| crystal | case | method | remark | result |
|---|---|---|---|---|
| bare Rh(111) | ordered monolayer of the phosphonic acid C12H27O3P (R-PO(OH)2 → RPO3* + H2, R = dodecyl) | rev-vdW-DF2 | not checked against measurements; a small difference, which magnifies errors | ΔE_rxn per additional molecule for a coverage change from 3.22 to 4.02 nm⁻² (exothermic if negative) -2.0 eV; ΔE_rxn per additional molecule for a coverage change from 4.02 to 4.60 nm⁻² (exothermic if negative) -1.3 eV |
| clean Pt(111) single-crystal surface | ordered monolayer of the sulfonic acid C8H18O3S (R-SO3H → RSO3* + ½ H2, R = octyl) | r2SCAN+rVV10 on rev-vdW-DF2 geometries | not checked against measurements; a small difference, which magnifies errors; at one density or more, includes a rearrangement of the surface | ΔE_rxn per additional molecule for a coverage change from 3.75 to 4.28 nm⁻² (exothermic if negative) -2.2 eV; ΔE_rxn per additional molecule for a coverage change from 4.28 to 5.00 nm⁻² (exothermic if negative) -0.7 eV |
| bare rutile TiO2(110) | ordered monolayer of the carboxylic acid C5H10O2 (R-COOH → RCOO* + H*, R = butyl, H* on a surface anion) | rev-vdW-DF2 | not checked against measurements; sensitive to the slab's thickness; a small difference, which magnifies errors; at one density or more, protons moved, so the layer isn't quite the equation's product | ΔE_rxn per additional molecule for a coverage change from 2.61 to 3.49 nm⁻² (exothermic if negative) -1.3 eV |
| bare Ta(110) | ordered monolayer of the carboxylic acid C7H6O2 (R-COOH → RCOO* + ½ H2, R = phenyl) | BEEF-vdW on rev-vdW-DF2 geometries | not checked against measurements; a small difference, which magnifies errors; at one density or more, a carboxylate has bent over, and binds through its carbon too | ΔE_rxn per additional molecule for a coverage change from 3.72 to 4.35 nm⁻² (exothermic if negative) -2.3 eV; ΔE_rxn per additional molecule for a coverage change from 4.35 to 5.21 nm⁻² (exothermic if negative) 0.8 eV |
| bare m-ZrO2(001) surface | ordered monolayer of the phosphonic acid C18H39O3P (R-PO(OH)2 → RPO3H* + H*, R = octadecyl, H* on a surface anion) | optB88-vdW on rev-vdW-DF2 geometries | not checked against measurements; the surface may rebuild to a lower form; a small difference, which magnifies errors; at one density or more, includes a rearrangement of the surface; at one density or more, protons moved, so the layer isn't quite the equation's product | ΔE_rxn per additional molecule for a coverage change from 2.48 to 3.73 nm⁻² (exothermic if negative) -5.1 eV |
| bare Cu(110) | ordered monolayer of the thiol C10H5F17S (R-SH → RS* + ½ H2, R = 1H,1H,2H,2H-perfluorodecyl) | r2SCAN+rVV10 on rev-vdW-DF2 geometries | not checked against measurements; without the metal adatoms that real thiolates bind; a thicker slab binds a little more weakly; a small difference, which magnifies errors | ΔE_rxn per additional molecule for a coverage change from 2.79 to 3.19 nm⁻² (exothermic if negative) -2.1 eV; ΔE_rxn per additional molecule for a coverage change from 3.19 to 3.72 nm⁻² (exothermic if negative) -1.9 eV |
| adsorbate-free Cu2O(111) | ordered monolayer of the amine C4H11N (R-NH2 → RNH2*, R = butyl) | BEEF-vdW on rev-vdW-DF2 geometries | not checked against measurements; a non-stoichiometric surface may be more stable; a small difference, which magnifies errors; at one density or more, not every molecule is bonded to the surface; at one density or more, includes a rearrangement of the surface | ΔE_rxn per additional molecule for a coverage change from 3.23 to 4.84 nm⁻² (exothermic if negative) -0.4 eV |
| adsorbate-free MgO(100) | ordered monolayer of the phosphonic acid C12H27O3P (R-PO(OH)2 → RPO3H* + H*, R = dodecyl, H* on a surface anion) | BEEF-vdW on rev-vdW-DF2 geometries | not checked against measurements; a small difference, which magnifies errors; at one density or more, protons moved, so the layer isn't quite the equation's product; at one density or more, the molecules pull a cation off the surface, and may etch it | ΔE_rxn per additional molecule for a coverage change from 3.79 to 4.55 nm⁻² (exothermic if negative) -4.6 eV |